1. TaMoRuCo4Rh (Amm2), +1.5% uniaxial strain along [100]: HISS calculated band gap 0.00 eV
2. triclinic AlY3La4O12 (P-1), (100) biaxial strain, ε = +1.2%: HSE06 hybrid DFT calculated band gap 5.84 eV
3. tetragonal Fe2B (I4/mcm), 1.5 GPa: rSCAN calculated band gap 0.00 eV [experimental value: Fe2B (I4/mcm) at ambient pressure: band gap 0 eV (a metal, no gap)]
4. monoclinic Au6LiCoMn (Cm): HSE06 hybrid DFT calculated band gap 0.00 eV